DFT results

| Crystal | Symmetry | System | Method | Result |
|---|---|---|---|---|
| orthorhombic TaB | Cmcm, #63 | +0.8% isotropic strain within the (001) plane | r2SCAN | d_max from Ta to its first coordination shell 2.588 Å; strain along the (001) plane normal -0.465 % |
| orthorhombic TaNi5 | Cmmm, #65 | -1.5% isotropic strain within the (001) plane | r2SCAN | d_max from Ta to its first coordination shell 2.563 Å; strain along the (001) plane normal 1.740 % |
| orthorhombic TaRh2 | Cmcm, #63 | - | r2SCAN | d_max from Ta to its first coordination shell 3.070 Å |
| M'-LuTaO4 | - | -1.2% isotropic strain within the (100) plane | r2SCAN | d_max from Ta to its first coordination shell 2.204 Å; strain along the (100) plane normal 0.723 % |
| orthorhombic Ta5V | Cmmm, #65 | +2.25% isotropic strain within the (010) plane | r2SCAN | d_max from Ta to its first coordination shell 3.405 Å; strain along the (010) plane normal -2.685 % |
| orthorhombic Hf2TaNbGe2 | Immm, #71 | - | r2SCAN | d_max from Ta to its first coordination shell 2.773 Å |
| orthorhombic GaTaO4 | Cmmm, #65 | +3% axial strain in the [100] direction | r2SCAN | d_max from Ta to its first coordination shell 2.014 Å; average Poisson strain -0.317 % |
| orthorhombic TaPd2 | Immm, #71 | -0.75% isotropic strain within the (100) plane | r2SCAN | d_max from Ta to its first coordination shell 2.902 Å; strain along the (100) plane normal 0.930 % |
| Ta2O5 | Cmmm | -1% biaxial strain in the (001) plane | PBEsol | d_max from Ta to its first coordination shell 2.173 Å; strain along the (001) plane normal 0.110 % |